According to DFT-PBEsol, LaLuZr2O7 [Imma] has an average distance between Lu and its 8 nearest neighbours of 2.434 Å.